DFT results

NH₃* → NH₂* + H* on acac-precovered Mo(321) (1.8 acac/nm²), 1.67 nm² cell, acac: acetylacetonate
functional: harmonic transition-state theory on rev-vdW-DF2
remark: this method missed its lab check on clean surfaces' barriers; the layer has a lower arrangement that the search missed
log10 of the forward rate constant in s⁻¹ (200 °C): 6.6
log10 of the forward rate constant in s⁻¹ (300 °C): 7.6
log10 of the forward rate constant in s⁻¹ (400 °C): 8.3
log10 of the backward rate constant in s⁻¹ (300 °C, per site at unit coverages): -5.1

reaction Co(tmeda)Cl2* → Co(tmeda)Cl* + Cl* on Co(0001), tmeda: tetramethylethylenediamine
functional: harmonic transition-state theory on rev-vdW-DF2
remark: this method missed its lab check on barriers; a bond is so stretched that an adsorbate may be little more than its pieces; the path may not begin at the reactant's pose; it probably has a faster way to split; no saddle was found on the path; further bonds break past the saddle
log10 of the forward rate constant in s⁻¹ (200 °C): 12.3
log10 of the forward rate constant in s⁻¹ (300 °C): 12.6
log10 of the forward rate constant in s⁻¹ (400 °C): 12.8

reaction Al(EtCp)(CH3)2* → Al(EtCp)(CH3)* + CH3* on Al-terminated RuAl(100)
functional: harmonic transition-state theory on r2SCAN+rVV10//rev-vdW-DF2
remark: the same calculation in rev-vdW-DF2 missed its lab check on barriers; an adsorbate's ring lies on the surface, and has nearly left its metal
log10 of the forward rate constant in s⁻¹ (200 °C): 3.0
log10 of the forward rate constant in s⁻¹ (300 °C): 4.9
log10 of the forward rate constant in s⁻¹ (400 °C): 6.2

SiCl₄(ads) → SiCl₃(ads) + Cl(ads) on the Rh(100) surface
functional: harmonic transition-state theory on r2SCAN+rVV10//rev-vdW-DF2
remark: the same calculation in rev-vdW-DF2 missed its lab check on barriers; the saddle is mainly another motion than the bond's breaking; further bonds break past the saddle
log10 of the forward rate constant in s⁻¹ (200 °C): 11.7
log10 of the forward rate constant in s⁻¹ (300 °C): 11.8
log10 of the forward rate constant in s⁻¹ (400 °C): 11.9
log10 of the backward rate constant in s⁻¹ (300 °C, per site at unit coverages): -9.8
log10 of the reaction probability per collision from the gas (300 °C): 0.0

the reaction CH2CHCH* → CHCHCH* + H* on Al-terminated Ni2Al3(10-11)
functional: harmonic transition-state theory on RPBE//rev-vdW-DF2
log10 of the forward rate constant in s⁻¹ (200 °C): 1.9
log10 of the forward rate constant in s⁻¹ (300 °C): 3.9
log10 of the forward rate constant in s⁻¹ (400 °C): 5.3
log10 of the backward rate constant in s⁻¹ (300 °C, per site at unit coverages): 2.0

reaction TaCp(CO)4* → Ta(cyclo[CCHCHCHCH])(CO)4* + H* on N-terminated ε-TaN(10-11)
functional: harmonic transition-state theory on rev-vdW-DF2
remark: this method missed its lab check on barriers; a lower path, on which other bonds change too, may exist
log10 of the forward rate constant in s⁻¹ (200 °C): 7.4
log10 of the forward rate constant in s⁻¹ (300 °C): 8.5
log10 of the forward rate constant in s⁻¹ (400 °C): 9.2
log10 of the reaction probability per collision from the gas (300 °C): 0.0

surface step AlH(CH₃)₂(ads) → AlH(CH₃)(ads) + CH₃(ads) on Al/Rh-terminated RhAl(110) with a preadsorbed PF₃ coverage of 3.0 nm⁻², surface cell area 1.01 nm²
functional: harmonic transition-state theory on r2SCAN+rVV10//rev-vdW-DF2
remark: the same calculation in rev-vdW-DF2 missed its lab check on clean surfaces' barriers; the layer rearranges into a higher form than its reference, and a lower one may exist
log10 of the forward rate constant in s⁻¹ (200 °C): 11.0
log10 of the forward rate constant in s⁻¹ (300 °C): 11.3
log10 of the forward rate constant in s⁻¹ (400 °C): 11.5
log10 of the reaction probability per collision from the gas (300 °C, if the layer doesn't block it): 0.0

the reaction Ti(N(CH3)2)2Cl2* → Ti(N(CH3)2)2Cl* + Cl* on Al-terminated Al3Ti(110) precovered with 7.1 CH3 per nm², 1.4 nm² cell
functional: harmonic transition-state theory on rev-vdW-DF2
remark: this method missed its lab check on clean surfaces' barriers; an adsorbed state may be short-lived; the layer has a lower arrangement that the search missed; the layer rearranges into a higher form than its reference, and a lower one may exist; the search may have missed a lower arrangement of the layer; the layer is metastable; only an estimate, as no saddle converged; may be too fast, as any rise to the separated fragments isn't counted
log10 of the forward rate constant in s⁻¹ (200 °C): 4.0
log10 of the forward rate constant in s⁻¹ (300 °C): 5.4
log10 of the forward rate constant in s⁻¹ (400 °C): 6.3

reaction Ti(N(CH3)2)3(Cp)* → Ti(N(CH3)2)2(Cp)* + N(CH3)2* on Si/Ti-terminated C54-TiSi2(131) (axes a < b < c)
functional: harmonic transition-state theory on rev-vdW-DF2
remark: this method missed its lab check on barriers; an adsorbate's ring lies on the surface, and has nearly left its metal
log10 of the forward rate constant in s⁻¹ (200 °C): 3.8
log10 of the forward rate constant in s⁻¹ (300 °C): 5.4
log10 of the forward rate constant in s⁻¹ (400 °C): 6.6

step in which adsorbed MoF₅ and adsorbed SiI₃ react to give adsorbed MoF₄ and adsorbed SiFI₃ on Si-terminated Mo₅Si₃(110)
functional: harmonic transition-state theory on r2SCAN+rVV10//rev-vdW-DF2
remark: the same calculation in rev-vdW-DF2 missed its lab check on barriers
log10 of the forward rate constant in s⁻¹ (200 °C, per site at unit coverages): 1.3
log10 of the forward rate constant in s⁻¹ (300 °C, per site at unit coverages): 3.5
log10 of the forward rate constant in s⁻¹ (400 °C, per site at unit coverages): 5.0

reaction Si2H6* → 2 SiH3* on Ni/Si-terminated NiSi(111) precovered with 1.9 (Cp) per nm², surface cell area 1.54 nm²
functional: harmonic transition-state theory on r2SCAN+rVV10//rev-vdW-DF2
remark: the same calculation in rev-vdW-DF2 missed its lab check on clean surfaces' barriers; only an estimate, as no saddle converged
log10 of the forward rate constant in s⁻¹ (200 °C): 6.8
log10 of the forward rate constant in s⁻¹ (300 °C): 7.4
log10 of the forward rate constant in s⁻¹ (400 °C): 7.8
log10 of the backward rate constant in s⁻¹ (300 °C, per site at unit coverages): -6.1
log10 of the reaction probability per collision from the gas (300 °C, if the layer doesn't block it): -3.8

the reaction Al(N(CH3)2)(Cp)* → Al(Cp)* + N(CH3)2* on Al/Ir-terminated IrAl(110)
functional: harmonic transition-state theory on rev-vdW-DF2
remark: this method missed its lab check on barriers; an adsorbate's ring lies on the surface, and has nearly left its metal; the barrier may be far too high, as the path may not begin at the reactant's lowest pose
log10 of the forward rate constant in s⁻¹ (200 °C): 0.6
log10 of the forward rate constant in s⁻¹ (300 °C): 2.8
log10 of the forward rate constant in s⁻¹ (400 °C): 4.5

the reaction CoCp(CO)2* → CoCp(CO)* + CO* on Si-terminated CoSi2(111) precovered with 5.4 CH3 per nm², 1.49 nm² cell
functional: harmonic transition-state theory on RPBE//rev-vdW-DF2
remark: the surface itself rearranges; may be too fast, as any rise to the separated fragments isn't counted; the reactant is unbound in this method, so this means little
log10 of the forward rate constant in s⁻¹ (200 °C): 11.4
log10 of the forward rate constant in s⁻¹ (300 °C): 11.7
log10 of the forward rate constant in s⁻¹ (400 °C): 11.9

the reaction HCN* → CH* + N* on Al/Cu-terminated θ-CuAl2(101)
functional: harmonic transition-state theory on optB88-vdW//rev-vdW-DF2
remark: the same calculation in rev-vdW-DF2 missed its lab check on barriers; the surface itself rearranges
log10 of the forward rate constant in s⁻¹ (200 °C): 4.4
log10 of the forward rate constant in s⁻¹ (300 °C): 5.9
log10 of the forward rate constant in s⁻¹ (400 °C): 7.0
log10 of the backward rate constant in s⁻¹ (300 °C, per site at unit coverages): 0.0
log10 of the reaction probability per collision from the gas (300 °C): 0.0

reaction Ir(EtCp)(cod)* → Ir(cyclo[CCH2CH2CHCHCH2CH2CH])(EtCp)* + H* on Ir(111) precovered with 5.6 CO per nm², 1.61 nm² cell, cod: 1,5-cyclooctadiene
functional: harmonic transition-state theory on RPBE//rev-vdW-DF2
remark: the barrier may be too high, as the path starts above the reactants' lowest state; may be too fast, as any rise to the separated fragments isn't counted; the reactant is unbound in this method, so this means little
log10 of the forward rate constant in s⁻¹ (200 °C): -8.2
log10 of the forward rate constant in s⁻¹ (300 °C): -4.6
log10 of the forward rate constant in s⁻¹ (400 °C): -2.0

reaction Ru(CH2CHCH2)2(cod)* → Ru(cyclo[CCH2CH2CHCHCH2CH2CH])(CH2CHCH2)2* + H* on Ru(0001) precovered with 7.5 NH per nm², 1.59 nm² cell, cod: 1,5-cyclooctadiene
functional: harmonic transition-state theory on rev-vdW-DF2
remark: this method missed its lab check on clean surfaces' barriers; the layer has a lower arrangement that the search missed; may be too fast, as any rise to the separated fragments isn't counted
log10 of the forward rate constant in s⁻¹ (200 °C): 1.4
log10 of the forward rate constant in s⁻¹ (300 °C): 3.4
log10 of the forward rate constant in s⁻¹ (400 °C): 4.8
log10 of the reaction probability per collision from the gas (300 °C, if the layer doesn't block it): -7.0

bond cleavage in adsorbed CH₃Cl yielding CH₃* + Cl* on the Mo/Si termination of tetragonal MoSi₂(110)
functional: harmonic transition-state theory on r2SCAN+rVV10//rev-vdW-DF2
remark: the same calculation in rev-vdW-DF2 missed its lab check on barriers
log10 of the forward rate constant in s⁻¹ (200 °C): 7.8
log10 of the forward rate constant in s⁻¹ (300 °C): 8.9
log10 of the forward rate constant in s⁻¹ (400 °C): 9.8
log10 of the backward rate constant in s⁻¹ (300 °C, per site at unit coverages): -1.2
log10 of the reaction probability per collision from the gas (300 °C): -0.2

Si₃H₈* → SiH₃SiHSiH₃* + H* step on Ni-terminated δ-Ni₂Si(100), indexed with b < a < c, at an Cl precoverage of 5.7 nm⁻², surface cell area 1.05 nm²
functional: harmonic transition-state theory on r2SCAN+rVV10//rev-vdW-DF2
remark: the same calculation in rev-vdW-DF2 missed its lab check on clean surfaces' barriers; an adsorbed state may be short-lived; it may split as it lands
log10 of the forward rate constant in s⁻¹ (200 °C): 10.4
log10 of the forward rate constant in s⁻¹ (300 °C): 10.7
log10 of the forward rate constant in s⁻¹ (400 °C): 11.0

AlCl₂I* → AlClI* + Cl* step on Al-terminated D0₂₃-ZrAl₃(110)
functional: harmonic transition-state theory on optB88-vdW//rev-vdW-DF2
remark: the same calculation in rev-vdW-DF2 missed its lab check on barriers
log10 of the forward rate constant in s⁻¹ (200 °C): 11.8
log10 of the forward rate constant in s⁻¹ (300 °C): 11.9
log10 of the forward rate constant in s⁻¹ (400 °C): 12.1
log10 of the backward rate constant in s⁻¹ (300 °C, per site at unit coverages): 11.1
log10 of the reaction probability per collision from the gas (300 °C): 0.0

I loss from AlI₃* to give AlI₂* and I* on the Al-terminated (110) facet of Al₃Ta already carrying 7.2 Br adatoms per nm², surface cell area 1.4 nm²
functional: harmonic transition-state theory on RPBE//rev-vdW-DF2
remark: the surface itself rearranges; the layer rearranges into a lower form than its reference; an adsorbed state may be short-lived; the layer has a lower arrangement that the search missed; counts from the reactant's rearranged layer; may include a further rebuilding of the surface; may be too fast, as any rise to the separated fragments isn't counted
log10 of the forward rate constant in s⁻¹ (200 °C): 2.0
log10 of the forward rate constant in s⁻¹ (300 °C): 3.8
log10 of the forward rate constant in s⁻¹ (400 °C): 5.1

H loss from adsorbed NH₃ to give NH₂* and H* on the Al/Co termination of CoAl(110) after preadsorption of 6.6 Al(CH₃)/nm², surface cell area 0.91 nm²
functional: harmonic transition-state theory on optB88-vdW//rev-vdW-DF2
remark: the same calculation in rev-vdW-DF2 missed its lab check on clean surfaces' barriers; the layer rearranges into a higher form than its reference, and a lower one may exist
log10 of the forward rate constant in s⁻¹ (200 °C): 0.9
log10 of the forward rate constant in s⁻¹ (300 °C): 3.0
log10 of the forward rate constant in s⁻¹ (400 °C): 4.4
log10 of the backward rate constant in s⁻¹ (300 °C, per site at unit coverages): 2.8
log10 of the reaction probability per collision from the gas (300 °C, if the layer doesn't block it): -10.2

CH₃NH_ads → CH₂NH_ads + H_ads on aluminum-terminated NiAl(100)
functional: harmonic transition-state theory on optB88-vdW//rev-vdW-DF2
remark: the same calculation in rev-vdW-DF2 missed its lab check on barriers; the barrier may be too low, as DFT didn't follow the whole path
log10 of the forward rate constant in s⁻¹ (200 °C): 2.1
log10 of the forward rate constant in s⁻¹ (300 °C): 4.0
log10 of the forward rate constant in s⁻¹ (400 °C): 5.3
log10 of the backward rate constant in s⁻¹ (300 °C, per site at unit coverages): 1.1

WO₂Cl₂(ads) → WOCl₂(ads) + O(ads) on Si-terminated tetragonal WSi₂(112), CH₃-precovered at 4.8 nm⁻², surface cell area 1.24 nm²
functional: harmonic transition-state theory on r2SCAN+rVV10//rev-vdW-DF2
remark: the same calculation in rev-vdW-DF2 missed its lab check on clean surfaces' barriers; the surface itself rearranges; the layer rearranges into a higher form than its reference, and a lower one may exist; the saddle has no imaginary mode on a rigid slab; may be too fast, as any rise to the separated fragments isn't counted
log10 of the forward rate constant in s⁻¹ (200 °C): 9.4
log10 of the forward rate constant in s⁻¹ (300 °C): 9.9
log10 of the forward rate constant in s⁻¹ (400 °C): 10.3

the reaction BH2* → BH* + H* on Pt(111)
functional: harmonic transition-state theory on rev-vdW-DF2
remark: this method missed its lab check on barriers; no saddle was found on the path
log10 of the forward rate constant in s⁻¹ (200 °C): 13.0
log10 of the forward rate constant in s⁻¹ (300 °C): 13.1
log10 of the forward rate constant in s⁻¹ (400 °C): 13.1
log10 of the backward rate constant in s⁻¹ (300 °C, per site at unit coverages): 6.5